Computed values

Formula  Case  Functional  Remark  Result
amorphous In-Zn oxide (In:Zn = 2:1)  In atom (bonded to 6 O; 4.00 Å from the defect) at interstitial H (charge +1; as a hydroxyl; nearest metals Zn at 2.4 Å, In at 2.5 Å, In at 2.6 Å, In at 2.7 Å and Zn at 2.8 Å)  HSE06 on r2SCAN geometries  such values missed their lab check, which had only other elements; a learned potential made the glass  ¹¹⁵In quadrupole coupling C_Q (eQV_zz/h) 149 MHz
amorphous In-Ga-Zn-O (In:Ga:Zn = 3:1:2)  In atom (bonded to 6 O; 3.99 Å from the defect) at interstitial H (charge -1; as H on metal; nearest metals Zn at 1.6 Å, Zn at 1.8 Å, Zn at 3.0 Å, Zn at 3.6 Å and Ga at 3.7 Å)  LAK on r2SCAN geometries  such values missed their lab check, which had only other elements; a learned potential made the glass; usually not the lowest form at this charge; includes a lasting rearrangement of the glass  ¹¹⁵In quadrupole coupling C_Q (eQV_zz/h) -313 MHz
amorphous In-Ga-Zn oxide (In:Ga:Zn = 3:1:1)  In atom (bonded to 6 O; 2.57 Å from the defect) at interstitial H (charge -1; as a hydroxyl; nearest metals Zn at 2.5 Å, In at 2.6 Å, In at 2.6 Å, Ga at 2.6 Å and In at 2.9 Å)  LAK on r2SCAN geometries  such values missed their lab check, which had only other elements; a learned potential made the glass; metals trap two of the electrons, and in HSE06 such forms are almost never as stable as charge +1; includes a lasting rearrangement of the glass  ¹¹⁵In quadrupole coupling C_Q (eQV_zz/h) 140 MHz
non-crystalline In2O3  In atom (bonded to 5 O; 3.20 Å from the defect) (the higher in coupling of 2 such) at interstitial H (charge -1; as H on metal; nearest metals In at 1.8 Å, In at 2.0 Å, In at 3.1 Å, In at 3.2 Å and In at 3.2 Å)  LAK on r2SCAN geometries  such values missed their lab check, which had only other elements; a learned potential made the glass; usually not the lowest form at this charge  ¹¹⁵In quadrupole coupling C_Q (eQV_zz/h) 119 MHz
amorphous In-Ga-Zn oxide (In:Ga:Zn = 5:1:3)  In atom (bonded to 5 O at 2.14 to 2.16 Å), defect-free, quenched sample 5  r2SCAN with semicore states  such values missed their lab check, which had only other elements; a learned potential made the glass  ¹¹⁵In quadrupole coupling C_Q (eQV_zz/h) 280 MHz
amorphous In-Ga oxide (In:Ga = 3:1)  In atom (bonded to 7 O at 2.14 to 2.58 Å), defect-free, quenched sample 5  r2SCAN with semicore states  such values missed their lab check, which had only other elements; a learned potential made the glass  ¹¹⁵In quadrupole coupling C_Q (eQV_zz/h) -69 MHz
amorphous In-Ga-O with In:Ga = 1:2  In atom (neighbours O at 2.01, 2.13, 2.14, 2.18 and 2.53 Å; nearest metal Ga at 3.06 Å; 3.88 Å from the defect) at an O vacancy (charge +2; the missing O was bonded to 2 In and 2 Ga; nearest metals In at 2.0 Å, Ga at 2.3 Å, Ga at 2.4 Å, In at 2.5 Å and In at 3.5 Å)  r2SCAN meta-GGA  such values missed their lab check, which had only other elements; a learned potential made the glass  ¹¹⁵In quadrupole coupling C_Q (eQV_zz/h) -359 MHz; EFG tensor asymmetry 0.32
amorphous In-Ga-Zn-O (In:Ga:Zn = 4:2:3)  In atom (bonded to 4 O; to 5 O without the defect; 2.67 Å from the defect) at an O vacancy holding one H (charge -1; as H on metal; the missing O was bonded to 3 In and 1 Zn; nearest metals In at 2.0 Å, In at 2.0 Å, Zn at 2.3 Å, In at 2.7 Å and Zn at 3.2 Å)  LAK on r2SCAN geometries  such values missed their lab check, which had only other elements; a learned potential made the glass; it may ionize in a larger cell; metals trap two of the electrons, and in HSE06 such forms are almost never as stable as charge +1; the sign means little, as η is near 1  ¹¹⁵In quadrupole coupling C_Q (eQV_zz/h) -107 MHz
amorphous In-Ga-O with In:Ga = 2:1  In atom (bonded to 7 O at 2.06 to 2.55 Å), undefected host, quenched structure no. 8  r2SCAN with semicore states  such values missed their lab check, which had only other elements; a learned potential made the glass; the sign means little, as η is near 1  ¹¹⁵In quadrupole coupling C_Q (eQV_zz/h) 186 MHz
amorphous In-Ga-Zn oxide (In:Ga:Zn = 1:3:6)  In atom (bonded to 5 O at 2.12 to 2.23 Å), defect-free, quenched sample 6  r2SCAN with semicore states  such values missed their lab check, which had only other elements; a learned potential made the glass  ¹¹⁵In quadrupole coupling C_Q (eQV_zz/h) 227 MHz
amorphous In-Ga-Zn-O (In:Ga:Zn = 3:2:1)  In atom (bonded to 6 O at 2.10 to 2.26 Å), undefected host, quenched structure no. 7  r2SCAN with semicore states  such values missed their lab check, which had only other elements; a learned potential made the glass  ¹¹⁵In quadrupole coupling C_Q (eQV_zz/h) 184 MHz
amorphous In-Ga-Zn oxide (In:Ga:Zn = 2:1:3)  In atom (bonded to 6 O; 3.81 Å from the defect) at interstitial H (charge -1; as H on metal; nearest metals In at 1.8 Å, Zn at 2.4 Å, Zn at 2.5 Å, In at 2.8 Å and Zn at 3.0 Å)  HSE06 on r2SCAN geometries  such values missed their lab check, which had only other elements; a learned potential made the glass; usually not the lowest form at this charge  ¹¹⁵In quadrupole coupling C_Q (eQV_zz/h) -166 MHz